Task: estimate the transition-state theory on r2SCAN+rVV10 result for the reaction GeH3SiH3(g) + H* → SiH3* + GeH4(g) (exchange with a surface group; the molecule's Si atom gives one of its own H atoms to the leaving group, and takes the surface's) at a surface Si atom on H/Si(111) (slab area 1.15 nm² per cell) (remark: not checked against measurements).
Answer: decadic logarithm of the rate of passage over the barrier (s⁻¹ per empty site) starting from gas at 1 Torr and 400 °C -10.6, decadic logarithm of the rate of passage over the barrier (s⁻¹ per empty site) starting from gas at 1 Torr and 600 °C -7.6, decadic logarithm of the rate of passage over the barrier (s⁻¹ per empty site) starting from gas at 1 Torr and 800 °C -5.6, decadic logarithm of the rate of passage over the barrier (s⁻¹ per empty site) starting from gas at 1 Torr and 1000 °C -4.2 and log10(k/s⁻¹) from the adsorbed state at 400 °C -1.6

Q: What does ωB97X-D3(BJ) give for the reactant complex of the gas-phase abstraction Sc(N(CH3)2)3 + Cl → Sc(CH3NCH2)(N(CH3)2)2 + HCl (doublet)?
A: The distance between the C and H atoms whose bond is broken in the reaction is 1.10 Å, the Mayer bond order (MBO) of the C–H bond cleaved during the reaction is 0.94, the distance between the Cl and H atoms that become bonded in the reaction is 3.11 Å and the bond order (Mayer) of the Cl–H bond formed on going from reactants to products is 0.00.

Q: What does r2SCAN+rVV10 give for a gain peak (mostly the antisymmetric C-H stretch of CH3 bonded to Ga) in the infrared difference spectrum (after less before, reacting groups only, field normal to the surface, 20 cm-1 line width) of the step O-SiMe3* + GaMe3 → O-GaMe2* + SiMe4 (earlier: SiMe3(NMe2) binds at O-H and loses NMe2 as HNMe2) on SiO₂(101) (α-cristobalite, 4.9 single silanols/nm²) (supercell cross-section 1.6 nm²) (remark: such values missed their lab check in r2SCAN+rVV10; the product may have lower forms)?
A: The harmonic wavenumber is 3118 cm^-1.

Q: What does LAK give for La on the Ru sublattice in an amorphous Al₂O₃ stack with Ru(0001) electrodes on both sides (electrode plane in contact with the oxide, interface 1, first shell of 1 O + 9 Ru, defect coverage 10.5×10¹³ cm⁻²) (remark: one site in one model; not checked against measurements)?
A: The E_form at the electrode E_F vs. dhcp La and hcp Ru is -0.09 eV.

Task: estimate the transition-state theory on r2SCAN+rVV10 with RPBE's prefactor result for isolated Ag_ad on Ni(111) (biaxial tension, ε = 1.5%) (remark: not checked against measurements; only a scale, as the barrier is under 3 kT).
Answer: single-path hopping rate in the most favourable direction at 25 °C 9e+10 s⁻¹, single-path hopping rate in the most favourable direction at 100 °C 1.5e+11 s⁻¹, single-path hopping rate in the most favourable direction at 250 °C 2.6e+11 s⁻¹ and single-path hopping rate in the most favourable direction at 400 °C 3.5e+11 s⁻¹

Q: What does r2SCAN+rVV10//rev-vdW-DF2 give for Al(CH₃)₃* ⟶ Al(CH₃)₂* + CH₃* on Al/Rh-terminated RhAl(110) with a CH₂CHCH₂ areal density of 3.0 per nm² (cell cross-section 1.01 nm^2) (remark: the same calculation in rev-vdW-DF2 missed its lab check on clean surfaces' barriers; the barrier may be too high, as the path starts above the reactants' lowest state; the saddle has no imaginary mode on a rigid slab; the layer rearranges into a higher form than its reference, and a lower one may exist)?
A: The reaction barrier measured from the adsorbed reactant is 0.92 eV, the reverse E_a relative to isolated adsorbed products is 1.35 eV and the TS energy vs. gas-phase reactant is -0.53 eV.

Q: What does RPBE ΔSCF on r2SCAN+rVV10 geometries give for a C atom (bonded to O and Cr, and to 3 Mo of the surface; one of 3 alike) of intact adsorbed Cr(CO)6 on clean Mo(110) (0.89 nm⁻² coverage) (remark: its lab check passed, but had no case like this)?
A: The binding energy of the C 1s photoemission line (zero at the Fermi level, calibrated using one measured line) is 284.64 eV.

Task: estimate the r²SCAN result for an O atom (bonded to 2 In and 1 Ga; to 3 In and 1 Ga without the defect; 3.43 Å from the defect) at an O vacancy holding two H (charge +2; as one H on metal and a hydroxyl; the missing O was bonded to 2 In, 1 Ga and 1 Zn; nearest metals Zn at 1.8 Å, Ga at 1.9 Å, In at 2.8 Å, In at 2.8 Å and In at 3.2 Å) in amorphous oxide with a metal composition of In:Ga:Zn = 3:2:1 (remark: such values missed their lab check; a learned potential made the glass).
Answer: ¹⁷O C_Q 2.65 MHz and electric field gradient asymmetry parameter 0.64